Computed values

Q: What does SCAN+rVV10 give for zincblende CdSe (+2.4% biaxial strain in (110), no Poisson relaxation)?
A: The theoretical E$_g$ (direct) is 0.748 eV.
Experimentally, unstrained CdSe (zincblende, F-43m) has a band gap of 1.7 eV (300 K).

Q: What does PET-OMat-S (machine-learned potential) give for tetragonal ordered Sr$_{0.75}$Ca$_{0.25}$NiC in #121?
A: The E$_{form}$ is 0.07 eV atom⁻¹.